Computed values

Formula	Space group	Theory	Result
Pt2CuZn	Fm-3m	DFT (r2SCAN)	E_f -0.4 eV per atom
CsKNaF₃	No. 11	DFT (r2SCAN)	closest Na–F contact distance 2.25 Å; closest K–F contact distance 2.65 Å; closest Cs–F contact distance 2.94 Å
Ni₃PdCu	No. 12	DFT (r2SCAN)	average Bader volume of Ni 10.9 Å³; average Bader volume of Pd 14.9 Å³; average Bader volume of Cu 10.9 Å³
NaLiCoCl₄	No. 5	r²SCAN+U+rVV10	V_zz at the Na nucleus -0.50 ×10²¹ V/m²; EFG asymmetry (Na) 0.11; Na NQCC (absolute value) 1.25 MHz; Na NQR frequency ν_NQR (highest line) 0.626 MHz; V_zz at the Li nucleus -0.115 ×10²¹ V/m²; EFG asymmetry (Li) 0.29
Cs₃Ge₂Br₃Cl₄	No. 44	r²SCAN+rVV10	atomic volume 34 Å³/atom
CoPd	Cmmm	DFT (r2SCAN)	logarithmic volume derivative of the magnetic moment 0.25; bulk modulus −V(∂P/∂V) 186 GPa
Na₂HP₃O₉	No. 2	DFT (r2SCAN)	H 1s PDOS per atom integrated over occupied states 0.4; barycentre of the filled part of the H 1s band referenced to the valence band edge E_v -7.97 eV; P 3p PDOS per atom integrated over occupied states 1.2; barycentre of the filled part of the P 3p band referenced to the valence band edge E_v -5.51 eV; O 2p PDOS per atom integrated over occupied states 5.0; barycentre of the filled part of the O 2p band referenced to the valence band edge E_v -2.79 eV
NaCmI₄	No. 2	r²SCAN+rVV10	average Bader volume of Na 10.7 Å³; average Bader volume of Cm 21.6 Å³; average Bader volume of I 48.3 Å³